Computed values

According to DFT (r2SCAN), a pair made of the fluorine interstitial and lithium at the gallium position (F_i–Li_Ga) in α-GaN (in its lowest form at each charge) (remark: not checked against measurements) has a lowest principal elastic dipole moment at charge -1 and E_F = E_v (positive sign: defect expands the lattice) of 5.9 eV, a middle principal elastic dipole moment at charge -1, Fermi level at VBM (sign convention: positive expands the crystal) of 7.7 eV and a most positive principal value of the elastic dipole tensor for charge state -1, Fermi level pinned at the VBM (positive for an expansive defect) of 18.5 eV.
According to HSEsol, fluorine at the oxygen position (F_O) in monoclinic HfO2 (in its lowest form at each charge) (remark: not checked against measurements) has a lowest principal elastic dipole moment at charge +1 and E_F = E_v (positive sign: defect expands the lattice) of -3.8 eV, a middle principal elastic dipole moment at charge +1, Fermi level at VBM (sign convention: positive expands the crystal) of 0.6 eV and a most positive principal value of the elastic dipole tensor for charge state +1, Fermi level pinned at the VBM (positive for an expansive defect) of 3.0 eV.
At the DD-r2SCAN level, Cd on Zr's site in monoclinic ZrO2 in P21/c (in its lowest form at each charge) (remark: not checked against measurements) shows an algebraically smallest eigenvalue of P_ij, the elastic dipole tensor, in the 0 charge state (positive if the crystal expands) of 3.2 eV, a P_2 (q = 0), elastic dipole tensor eigenvalue with P_1 ≤ P_2 ≤ P_3 (positive for expansion) of 10.8 eV and a highest principal component of the elastic dipole tensor, P_max (charge state 0, positive for expansion of the host) of 14.0 eV.
According to RPBE, iron at the copper position (Fe_Cu) in theta-CuAl2 in I4/mcm, #140 (remark: not checked against measurements) has a P_min, lowest principal value of the elastic dipole tensor P_ij (P > 0 for expansion) of -3.6 eV, a median of the three elastic dipole tensor eigenvalues (positive when the crystal tends to expand) of -1.2 eV and a maximum eigenvalue of the elastic dipole tensor P_ij (positive = expansive) of -1.2 eV.
At the DFT (r2SCAN) level, the nitrogen interstitial (N_i) in indium gallium zinc oxide (InGaZnO4) in P2/m, #10 (with its cations ordered, in its lowest form at each charge) (remark: the supercell may bias an open shell's anisotropy; not checked against measurements) shows a lowest principal elastic dipole moment at charge +2 and E_F = E_v (positive sign: defect expands the lattice) of 7.6 eV, a middle principal elastic dipole moment at charge +2, Fermi level at VBM (sign convention: positive expands the crystal) of 18.7 eV and a most positive principal value of the elastic dipole tensor for charge state +2, Fermi level pinned at the VBM (positive for an expansive defect) of 27.1 eV.
At the DFT (r2SCAN) level, the manganese interstitial (Mn_i) in rutile GeO2 in P4_2/mnm, #136 (in the lowest form on its migration path) (remark: the supercell may bias an open shell's anisotropy; not checked against measurements) shows a lowest principal elastic dipole moment at charge +3 and E_F = E_v (positive sign: defect expands the lattice) of 14.4 eV, a middle principal elastic dipole moment at charge +3, Fermi level at VBM (sign convention: positive expands the crystal) of 27.6 eV and a most positive principal value of the elastic dipole tensor for charge state +3, Fermi level pinned at the VBM (positive for an expansive defect) of 37.7 eV.
According to DFT (r2SCAN), antimony at the hafnium position (Sb_Hf) in zircon-type HfSiO4 (in its lowest form at each charge) (remark: not checked against measurements) has a lowest principal elastic dipole moment at charge +1 and E_F = E_v (positive sign: defect expands the lattice) of -6.7 eV, a middle principal elastic dipole moment at charge +1, Fermi level at VBM (sign convention: positive expands the crystal) of -6.7 eV and a most positive principal value of the elastic dipole tensor for charge state +1, Fermi level pinned at the VBM (positive for an expansive defect) of -3.2 eV.
According to DD-r2SCAN, the silicon–vacancy pair (V_C–Si_C) in cubic diamond (C) (in its lowest form at each charge) has a lowest principal elastic dipole moment at charge -1 and E_F = E_v (positive sign: defect expands the lattice) of -22.3 eV, a middle principal elastic dipole moment at charge -1, Fermi level at VBM (sign convention: positive expands the crystal) of 21.6 eV and a most positive principal value of the elastic dipole tensor for charge state -1, Fermi level pinned at the VBM (positive for an expansive defect) of 27.5 eV.